Calculated properties

Crystal; Space group; System; Method; Result
hexagonal NbSeTe; #186; 2D sheet, 1L; rev-vdW-DF2; "mean NN distance 2.672 Å; height difference Δz between the highest and lowest atoms 3.511 Å; lattice parameter a 3.564 Å"
monoclinic ordered Sb2S0.5Se0.5Te2; #12; 2D sheet, 1L; PBE+D3(BJ); "mean NN distance 2.945 Å; height difference Δz between the highest and lowest atoms 7.054 Å; lattice parameter a 4.142 Å; unit-cell parameter b 7.178 Å"
tetragonal ZrBrCl; #129; (100) face, 7.0 Å thick; DFT-PBE; "mean NN distance 2.606 Å; height difference between the highest and lowest nuclei in the film 4.766 Å; shortest interatomic distance d_min 2.392 Å"
cubic PbCoNb; #216; (110) face, 8.5 Å thick; DFT-PBEsol; "mean NN distance 2.443 Å; height difference between the highest and lowest nuclei in the film 7.031 Å; shortest interatomic distance d_min 2.319 Å"
hexagonal AlW2N; #194; (10-10) face, 9.8 Å thick; DFT-PBE; "mean NN distance 2.244 Å; height difference between the highest and lowest nuclei in the film 9.843 Å; shortest interatomic distance d_min 2.069 Å"
trigonal Be3MgO4; #156; (11-20) face, 7.2 Å thick; DFT-PBE; "mean NN distance 1.641 Å; height difference between the highest and lowest nuclei in the film 6.445 Å; shortest interatomic distance d_min 1.524 Å"
rhombohedral Co3Ta; #166; (0001) face, 4.1 Å thick; DFT-PBEsol; "mean NN distance 2.430 Å; height difference between the highest and lowest nuclei in the film 1.991 Å; shortest interatomic distance d_min 2.430 Å"
monoclinic Al5Cu3Ru2; #12; (110) face, 4.0 Å thick; DFT-PBEsol; "mean NN distance 2.450 Å; height difference between the highest and lowest nuclei in the film 2.975 Å; shortest interatomic distance d_min 2.418 Å"
rhombohedral Hg2MgLi4Ge; #160; (11-20) face, 6.8 Å thick; DFT-PBEsol; "mean NN distance 2.692 Å; height difference between the highest and lowest nuclei in the film 5.198 Å; shortest interatomic distance d_min 2.589 Å"
trigonal InAgS2; #156; (11-20) face, 4.1 Å thick; DFT-PBEsol; "mean NN distance 2.397 Å; height difference between the highest and lowest nuclei in the film 2.984 Å; shortest interatomic distance d_min 2.387 Å"
hexagonal La2O3; P-3m1; (0001) surface, 6.2 Å film; DFT-PBE; "mean NN distance 2.436 Å; height difference between the highest and lowest nuclei in the film 4.297 Å; shortest interatomic distance d_min 2.360 Å"
tetragonal ordered PbS0.8Se0.2; #139; (100) face, 6.3 Å thick; DFT (LDA); "mean NN distance 2.769 Å; height difference between the highest and lowest nuclei in the film 4.184 Å; shortest interatomic distance d_min 2.655 Å"
orthorhombic PdRb2Te2; #71; (100) face, 4.0 Å thick; DFT (LDA); "mean NN distance 2.807 Å; height difference between the highest and lowest nuclei in the film 2.775 Å; shortest interatomic distance d_min 2.491 Å"
TaNbWC3; Imm2; (010) surface, 6.7 Å film; DFT-PBE; "mean NN distance 2.139 Å; height difference between the highest and lowest nuclei in the film 4.684 Å; shortest interatomic distance d_min 2.017 Å"
orthorhombic AlNaK2As2; #72; (010) face, 22.7 Å thick; DFT-PBE; "mean NN distance 2.884 Å; height difference between the highest and lowest nuclei in the film 20.37 Å; shortest interatomic distance d_min 2.558 Å"
beta-brass (ZnCu); -; (110) face, 8.4 Å thick; DFT-PBE; "mean NN distance 2.572 Å; height difference between the highest and lowest nuclei in the film 6.668 Å; shortest interatomic distance d_min 2.556 Å"